1. free pair of neutral molybdenum and osmium atoms, zero of energy at infinitely separated atoms, lowest electronic state obtained: scalar-relativistic r2SCAN (remark: not checked against measurements; lacks spin-orbit coupling, which matters here) interaction energy at a separation of 1.8 Å -1.674 eV, interaction energy at a separation of 2 Å -3.230 eV
2. free pair of neutral aluminum and iron atoms, zero of energy at infinitely separated atoms, lowest electronic state obtained: scalar-relativistic LDA (remark: not checked against measurements) interaction energy at a separation of 0.15 Å 11413.0 eV, interaction energy at a separation of 0.2 Å 6516.2 eV, interaction energy at a separation of 0.25 Å 4145.4 eV, interaction energy at a separation of 0.3 Å 2752.1 eV, interaction energy at a separation of 0.35 Å 1851.5 eV, interaction energy at a separation of 0.4 Å 1284.9 eV
3. an isolated pair of neutral Sn and W atoms, lowest electronic state found, relative to the separate atoms: scalar-relativistic ωB97M-V (remark: not checked against measurements; lacks spin-orbit coupling, which matters here) interaction energy at a separation of 1.1 Å 182.9 eV, interaction energy at a separation of 1.2 Å 120.3 eV, interaction energy at a separation of 1.3 Å 79.59 eV, interaction energy at a separation of 1.4 Å 52.58 eV, interaction energy at a separation of 1.5 Å 34.41 eV, interaction energy at a separation of 1.6 Å 22.35 eV
4. free pair of neutral fluorine and cobalt atoms, zero of energy at infinitely separated atoms, lowest electronic state obtained: scalar-relativistic LDA (remark: not checked against measurements) interaction energy at a separation of 0.4 Å 946.0 eV, interaction energy at a separation of 0.45 Å 654.0 eV, interaction energy at a separation of 0.5 Å 460.0 eV, interaction energy at a separation of 0.6 Å 241.1 eV, interaction energy at a separation of 0.7 Å 135.5 eV, interaction energy at a separation of 0.8 Å 79.09 eV
5. an isolated pair of neutral Si and Ca atoms, lowest electronic state found, relative to the separate atoms: scalar-relativistic r2SCAN (remark: not checked against measurements) interaction energy at a separation of 1 Å 80.08 eV, interaction energy at a separation of 1.1 Å 51.48 eV, interaction energy at a separation of 1.2 Å 33.18 eV, interaction energy at a separation of 1.3 Å 21.59 eV, interaction energy at a separation of 1.4 Å 14.21 eV, interaction energy at a separation of 1.5 Å 9.455 eV
6. free pair of neutral neon and barium atoms, zero of energy at infinitely separated atoms, lowest electronic state obtained: scalar-relativistic ωB97M-V (remark: not checked against measurements; the basis may hold a barely bound electron too tightly) interaction energy at a separation of 0.35 Å 2795.3 eV
7. free pair of neutral lithium and indium atoms, zero of energy at infinitely separated atoms, lowest electronic state obtained: scalar-relativistic r2SCAN (remark: not checked against measurements) interaction energy at a separation of 0.1 Å 9841.5 eV, interaction energy at a separation of 0.125 Å 6783.7 eV, interaction energy at a separation of 0.15 Å 4935.0 eV, interaction energy at a separation of 0.2 Å 2931.3 eV, interaction energy at a separation of 0.25 Å 1890.7 eV, interaction energy at a separation of 0.3 Å 1259.7 eV
8. an isolated pair of neutral Rb atoms, lowest electronic state found, relative to the separate atoms: scalar-relativistic Hartree-Fock (remark: not checked against measurements) interaction energy at a separation of 1.3 Å 76.47 eV, interaction energy at a separation of 1.4 Å 56.20 eV, interaction energy at a separation of 1.5 Å 41.35 eV, interaction energy at a separation of 1.6 Å 30.66 eV, interaction energy at a separation of 1.8 Å 17.07 eV, interaction energy at a separation of 2 Å 9.645 eV
9. free pair of neutral sodium and cobalt atoms, zero of energy at infinitely separated atoms, lowest electronic state obtained: scalar-relativistic PBE0 (remark: not checked against measurements) interaction energy at a separation of 1 Å 48.50 eV, interaction energy at a separation of 1.1 Å 30.12 eV, interaction energy at a separation of 1.2 Å 19.20 eV, interaction energy at a separation of 1.3 Å 12.33 eV, interaction energy at a separation of 1.4 Å 7.880 eV, interaction energy at a separation of 1.5 Å 5.073 eV
10. isolated neutral Xe–Xe atom pair, zero of energy at infinitely separated atoms, lowest electronic state obtained: scalar-relativistic MP2 (remark: the same calculation in r2SCAN missed its lab check on noble gases' repulsion below 80 eV) interaction energy at a separation of 1.4 Å 93.28 eV, interaction energy at a separation of 1.5 Å 68.94 eV, interaction energy at a separation of 1.6 Å 51.44 eV, interaction energy at a separation of 1.8 Å 30.09 eV, interaction energy at a separation of 2 Å 17.55 eV, interaction energy at a separation of 2.2 Å 10.14 eV
11. free pair of neutral zinc and rhodium atoms, zero of energy at infinitely separated atoms, lowest electronic state obtained: scalar-relativistic MP2 (remark: not checked against measurements) interaction energy at a separation of 1.3 Å 33.75 eV, interaction energy at a separation of 1.4 Å 20.81 eV, interaction energy at a separation of 1.5 Å 12.61 eV, interaction energy at a separation of 1.6 Å 7.360 eV, interaction energy at a separation of 1.8 Å 1.436 eV, interaction energy at a separation of 2 Å -0.782 eV
12. an isolated pair of neutral Hf and Os atoms, lowest electronic state found, relative to the separate atoms: scalar-relativistic PBE0 (remark: not checked against measurements) interaction energy at a separation of 1 Å 263.2 eV
13. free pair of neutral helium and argon atoms, zero of energy at infinitely separated atoms, lowest electronic state obtained: scalar-relativistic MP2 (remark: the same calculation in r2SCAN missed its lab check on noble gases' repulsion below 80 eV) interaction energy at a separation of 0.05 Å 7409.5 eV, interaction energy at a separation of 0.07 Å 4743.2 eV, interaction energy at a separation of 0.1 Å 2836.3 eV, interaction energy at a separation of 0.125 Å 2006.2 eV, interaction energy at a separation of 0.15 Å 1492.6 eV, interaction energy at a separation of 0.2 Å 921.1 eV
14. free pair of neutral antimony and bismuth atoms, zero of energy at infinitely separated atoms, lowest electronic state obtained: scalar-relativistic CCSD(T) (remark: not checked against measurements; lacks spin-orbit coupling, which matters here) interaction energy at a separation of 1.2 Å 156.5 eV, interaction energy at a separation of 1.3 Å 102.3 eV, interaction energy at a separation of 1.4 Å 67.38 eV, interaction energy at a separation of 1.5 Å 44.47 eV, interaction energy at a separation of 1.6 Å 29.10 eV, interaction energy at a separation of 1.8 Å 11.41 eV
15. an isolated pair of neutral H and Nb atoms, lowest electronic state found, relative to the separate atoms: scalar-relativistic LDA (remark: not checked against measurements) interaction energy at a separation of 0.05 Å 7833.0 eV, interaction energy at a separation of 0.07 Å 4904.5 eV, interaction energy at a separation of 0.1 Å 2873.8 eV, interaction energy at a separation of 0.125 Å 1996.4 eV, interaction energy at a separation of 0.15 Å 1449.4 eV, interaction energy at a separation of 0.2 Å 841.9 eV
16. free pair of neutral scandium and barium atoms, zero of energy at infinitely separated atoms, lowest electronic state obtained: scalar-relativistic PBE0 (remark: not checked against measurements) interaction energy at a separation of 2 Å 3.995 eV, interaction energy at a separation of 2.2 Å 1.644 eV, interaction energy at a separation of 2.4 Å 0.496 eV, interaction energy at a separation of 2.6 Å -0.041 eV
17. an isolated pair of neutral Ti and Cu atoms, lowest electronic state found, relative to the separate atoms: scalar-relativistic LDA (remark: not checked against measurements) interaction energy at a separation of 0.5 Å 1107.9 eV, interaction energy at a separation of 0.6 Å 571.1 eV, interaction energy at a separation of 0.7 Å 316.6 eV, interaction energy at a separation of 0.8 Å 186.9 eV, interaction energy at a separation of 0.9 Å 113.8 eV, interaction energy at a separation of 1 Å 69.38 eV
18. free pair of neutral calcium and yttrium atoms, zero of energy at infinitely separated atoms, lowest electronic state obtained: scalar-relativistic MP2 (remark: not checked against measurements) interaction energy at a separation of 0.4 Å 2680.1 eV, interaction energy at a separation of 0.45 Å 1901.5 eV, interaction energy at a separation of 0.5 Å 1394.7 eV, interaction energy at a separation of 0.6 Å 814.7 eV, interaction energy at a separation of 0.7 Å 507.6 eV, interaction energy at a separation of 0.8 Å 324.3 eV
19. free pair of neutral titanium and cadmium atoms, zero of energy at infinitely separated atoms, lowest electronic state obtained: scalar-relativistic ωB97M-V (remark: not checked against measurements; the basis may hold a barely bound electron too tightly) interaction energy at a separation of 0.25 Å 10814.1 eV
20. free pair of neutral vanadium and tellurium atoms, zero of energy at infinitely separated atoms, lowest electronic state obtained: scalar-relativistic Hartree-Fock (remark: not checked against measurements) interaction energy at a separation of 0.3 Å 7727.9 eV, interaction energy at a separation of 0.35 Å 5219.5 eV, interaction energy at a separation of 0.4 Å 3667.5 eV, interaction energy at a separation of 0.45 Å 2666.4 eV, interaction energy at a separation of 0.5 Å 1972.1 eV, interaction energy at a separation of 0.6 Å 1082.9 eV
21. free pair of neutral barium and lanthanum atoms, zero of energy at infinitely separated atoms, lowest electronic state obtained: scalar-relativistic MP2 (remark: not checked against measurements) interaction energy at a separation of 2.6 Å 0.444 eV, interaction energy at a separation of 2.8 Å -0.090 eV
22. free pair of neutral neon and selenium atoms, zero of energy at infinitely separated atoms, lowest electronic state obtained: scalar-relativistic LDA (remark: not checked against measurements) interaction energy at a separation of 2.8 Å -0.019 eV, interaction energy at a separation of 3 Å -0.033 eV
23. free pair of neutral argon and tin atoms, zero of energy at infinitely separated atoms, lowest electronic state obtained: scalar-relativistic r2SCAN (remark: not checked against measurements) interaction energy at a separation of 0.6 Å 959.6 eV, interaction energy at a separation of 0.7 Å 568.9 eV, interaction energy at a separation of 0.8 Å 348.6 eV, interaction energy at a separation of 0.9 Å 224.5 eV, interaction energy at a separation of 1 Å 150.5 eV, interaction energy at a separation of 1.1 Å 103.3 eV
24. free pair of neutral boron and neon atoms, zero of energy at infinitely separated atoms, lowest electronic state obtained: scalar-relativistic Hartree-Fock (remark: not checked against measurements) interaction energy at a separation of 0.6 Å 87.85 eV, interaction energy at a separation of 0.7 Å 48.97 eV, interaction energy at a separation of 0.8 Å 28.41 eV, interaction energy at a separation of 0.9 Å 17.02 eV, interaction energy at a separation of 1 Å 10.71 eV, interaction energy at a separation of 1.1 Å 7.156 eV
25. free pair of neutral strontium and ruthenium atoms, zero of energy at infinitely separated atoms, lowest electronic state obtained: scalar-relativistic PBE0 (remark: not checked against measurements; the basis may hold a barely bound electron too tightly) interaction energy at a separation of 0.4 Å 4858.1 eV
26. free pair of neutral germanium and technetium atoms, zero of energy at infinitely separated atoms, lowest electronic state obtained: scalar-relativistic CCSD(T) (remark: not checked against measurements; less sure, as one determinant describes the pair poorly) interaction energy at a separation of 1.2 Å 61.91 eV
27. an isolated pair of neutral Si and Ta atoms, lowest electronic state found, relative to the separate atoms: scalar-relativistic PBE0 (remark: not checked against measurements; lacks spin-orbit coupling, which matters here) interaction energy at a separation of 1.5 Å 11.37 eV, interaction energy at a separation of 1.6 Å 6.188 eV, interaction energy at a separation of 1.8 Å 0.270 eV, interaction energy at a separation of 2 Å -2.219 eV, interaction energy at a separation of 2.2 Å -2.908 eV
28. free pair of neutral gallium and indium atoms, zero of energy at infinitely separated atoms, lowest electronic state obtained: scalar-relativistic LDA (remark: not checked against measurements) interaction energy at a separation of 2.2 Å -1.264 eV, interaction energy at a separation of 2.4 Å -1.726 eV
29. an isolated pair of neutral Be atoms, lowest electronic state found, relative to the separate atoms: scalar-relativistic ωB97M-V (remark: not checked against measurements) interaction energy at a separation of 0.25 Å 329.8 eV, interaction energy at a separation of 0.3 Å 229.2 eV, interaction energy at a separation of 0.35 Å 163.5 eV, interaction energy at a separation of 0.4 Å 119.4 eV, interaction energy at a separation of 0.45 Å 89.20 eV, interaction energy at a separation of 0.5 Å 68.28 eV
30. free pair of neutral helium and barium atoms, zero of energy at infinitely separated atoms, lowest electronic state obtained: scalar-relativistic r2SCAN (remark: not checked against measurements) interaction energy at a separation of 0.35 Å 672.2 eV, interaction energy at a separation of 0.4 Å 488.4 eV, interaction energy at a separation of 0.45 Å 366.6 eV, interaction energy at a separation of 0.5 Å 281.6 eV, interaction energy at a separation of 0.6 Å 172.0 eV, interaction energy at a separation of 0.7 Å 107.9 eV
31. an isolated pair of neutral Na and Lu atoms, lowest electronic state found, relative to the separate atoms: scalar-relativistic r2SCAN (remark: not checked against measurements) interaction energy at a separation of 0.6 Å 617.5 eV, interaction energy at a separation of 0.7 Å 352.5 eV, interaction energy at a separation of 0.8 Å 213.2 eV, interaction energy at a separation of 0.9 Å 136.1 eV, interaction energy at a separation of 1 Å 90.12 eV, interaction energy at a separation of 1.1 Å 60.66 eV
32. an isolated pair of neutral Se and Cd atoms, lowest electronic state found, relative to the separate atoms: scalar-relativistic CCSD(T) (remark: not checked against measurements) interaction energy at a separation of 2.4 Å -0.732 eV